Simulation summary

[PBEsol] Ti7MnGe4 (#12), under biaxial strain of +1.6% in the (001) plane: volume per atom = 15.5 A^3/atom